DFT results

Crystal  Space group  Case  Theory  Remark  Electron affinity (EA) [eV]
Bi2Sb2Se3Te3  -  sheet  DFT-r2SCAN  -  4.88
NbO2I  -  Br_I in a sheet, 25% Br doping  MGGAC  doubtful  5.14
monoclinic AlNbO4  C2/c  (010) surface plane, slab thickness = 15.1 Å  DFT-PBEsol  -  4.32
rhombohedral HoTlS2  R-3m  (11-20) surface plane, slab thickness = 4.0 Å  DFT-PBEsol  not the ground state  4.82
KTlAu2Te2  P-3m1  (11-20) surface, 9.3 Å film  MS0  -  2.88
ZrS2I2  C2/m  sheet, 1 layer  rVV10  -  4.70
In4AlAs3Sb2  R3m  (11-20) surface, 4.4 Å film  HSE12  doubtful: this k-mesh is coarse for a metal  3.37
monoclinic In2Po5  C2/m  two-dimensional structure, 2 layers thick  rVV10  -  4.39
tetragonal CaWO4  I41/amd  (100) surface plane, slab thickness = 7.4 Å  DFT-HSE06  -  2.45
monoclinic BiVO4  C2  (100) surface plane, slab thickness = 9.5 Å  DFT-PBEsol  -  4.92
PbCdOCl2  P21/c  (010) surface, 6.0 Å film  DFT-r2SCAN  -  3.32
monoclinic FrAlPo2  C2/c  (100) surface plane, slab thickness = 11.2 Å  DFT-r2SCAN  -  2.64
orthorhombic ordered Cs0.2Rb0.8Br  Immm  (001) surface plane, slab thickness = 12.2 Å  HSE12s  -  1.39
GaI2  C2  (100) surface, 16.5 Å film  DFT-HSE06  -  3.57
cubic LiCaCoH6  F-43m  (110) surface plane, slab thickness = 7.1 Å  TASK  -  2.30
monoclinic Ti2Sn3S4Se6  Cm  two-dimensional structure, 1L  rVV10  doubtful  5.59